First-principles data

Formula & Space group & Functional & Density [g/cm³] & Mean distance to the nearest neighbour [Å] & Lattice constant a [Å] & Lattice constant c [Å] & Mean distance from the As site to its 4 nearest neighbours [Å] \\
\hline
InAl4N2As3 & R3m & r²SCAN & 4.261 & 2.144 & 3.739 & 45.92 & 2.399 \\